Task: estimate the HSE06 ΔSCF on r2SCAN+rVV10 geometries result for a surface Al atom (bonded to 3 O, and to O of the adsorbate; 0.3 Å above the adsorbate-free surface's top heavy atom; one of 2 alike) beside intact adsorbed CoCp(CO)2 on bare α-Al2O3(0001) (coverage 0.73 per nm²) (remark: its lab check passed, but had no case like this; its calibration, in a metal, may not carry over).
Answer: Al 2p3/2 binding energy (referenced to the vacuum level of the adsorbate-free surface, calibrated to one measured line) 78.71 eV